Crystal	Space group	Functional	Result
Al1 Zn2 Zr3	Cmmm, orthorhombic	r²SCAN	plasma frequency 3.15 eV; rms Fermi velocity 3.64 ×10⁵ m/s; resistivity times mean free path 19.2 ×10⁻¹⁶ Ω m²; lowest plasma frequency 2.35 eV; highest plasma frequency 4.04 eV; resistivity times mean free path along best axis 12.6 ×10⁻¹⁶ Ω m²
Zr2Ni2Sn	P4/mbm	r²SCAN	bulk modulus 146 GPa
Cu1 Nd1 S1 Se2 Sr1	Cmcm, orthorhombic	r²SCAN	energy of formation -1.83 eV/atom
Mg2ZrIn4	I4/mmm	r²SCAN	volume 24.1 Å³/atom